First-principles data

Ga-doped polar orthorhombic Hf0.5Zr0.5O2 (Pca2₁) with Ga on 6.25% of cation sites and charge-compensating vacancies on 1.56% of O sites, clamped to the polar phase's (111) plane at 0% biaxial strain, in its own lowest orientation, one quasi-random Hf15Zr15Ga2O63 cell | r2SCAN (remark: not checked against measurements) | theoretical VBM–CBM gap (counting any defect levels): 4.04 eV
polar orthorhombic (Pca21) ZrO2 with Al on 12.5% of the cation sites and Nb on 12.5% of the cation sites, stress-free, one quasi-random Zr24Al4Nb4O64 cell, uniform polarization reversal with the polar and spacer layers swapping roles | HSE06 on r2SCAN+rVV10 geometries | theoretical VBM–CBM gap (at the transition state): 4.65 eV
cell of 16 MgO formula units in the NaCl structure with 2 Be substituting for Mg, one quasi-random cell, stress-free, space group Cm | HSE06 on r2SCAN+rVV10 geometries (remark: not checked against measurements) | theoretical VBM–CBM gap: 6.44 eV
TiO2 (anatase, 12 f.u.) with 1 of the Ti sites occupied by Pb and 1 of the O sites vacant, lowest arrangement found, stress-free, space group P1 | HSE06 on r2SCAN+rVV10 geometries (remark: not checked against measurements; the anatase cell is partly reconstructed) | theoretical VBM–CBM gap: 4.05 eV
MoOBr3 (molybdenum oxytribromide) [#14] | rev-vdW-DF2 (remark: open d shells are described poorly without a U; on a k-mesh that can miss the band edges) | theoretical VBM–CBM gap: 0.22 eV
ZrO2 in the tetragonal P42/nmc structure with Ca replacing 3.12% of the cations, charge-balanced by vacancies on 1.56% of the O sites, clamped to the polar phase's (001) plane at 0% biaxial strain, in its own lowest orientation, one quasi-random Zr31CaO63 cell | r2SCAN+rVV10 (remark: not checked against measurements) | theoretical VBM–CBM gap (counting any defect levels): 4.34 eV
coherent rutile TiO2/ZrO2 multilayer with periodic (101) stacking, 1 and 1 cation planes in turn, stress-free, space group Pc | HSE06 on r2SCAN+rVV10 geometries (remark: not checked against measurements) | theoretical VBM–CBM gap: 4.08 eV
TiO2 (anatase, 8 f.u.) with 2 of the Ti sites occupied by Al and 1 of the O sites vacant, lowest arrangement found, (101) film at -2% biaxial strain, space group P1 | LDA (remark: not checked against measurements; the anatase cell is partly reconstructed; functionals give different space groups; for one orientation of the dopants) | theoretical VBM–CBM gap: 2.73 eV
Sc-doped polar orthorhombic Hf0.5Zr0.5O2 (Pca2₁) with Sc on 6.25% of cation sites and charge-compensating vacancies on 1.56% of O sites, (111) film at -3% biaxial strain, one quasi-random Hf15Zr15Sc2O63 cell | HSE06 on r2SCAN+rVV10 geometries (remark: not checked against measurements) | theoretical VBM–CBM gap (counting any defect levels): 4.99 eV
orthorhombic Pca2_1 ZrO2 with Y and Si on 6.25% and 3.12% of the cation sites and compensating V_O on 1.56% of the O sites, stress-free, one quasi-random Zr29Y2SiO63 cell, uniform polarization reversal through the tetragonal structure | HSE06 on r2SCAN+rVV10 geometries | theoretical VBM–CBM gap (at the transition state): 5.10 eV
(100) 180° domain wall in orthorhombic Pca21 HfO2, with the tetragonal pattern kept and the polar layers in register, strained across the polar axis by 0% along a and +3% along b | r2SCAN+rVV10 (remark: not checked against measurements) | theoretical VBM–CBM gap (of a single domain, on the supercell's k-mesh): 4.91 eV | theoretical VBM–CBM gap (with the walls, on the supercell's k-mesh): 4.73 eV | valence band maximum relative to that of a single domain: 0.05 eV | CBM relative to the single-domain CBM: -0.12 eV
ferroelectric orthorhombic (Pca2_1) HfO2 with 1.56% uncompensated oxygen vacancies (per O site), (111) film at 0% biaxial strain, Hf32O63 cell | r2SCAN+rVV10 (remark: not checked against measurements) | theoretical VBM–CBM gap (counting any defect levels): 2.09 eV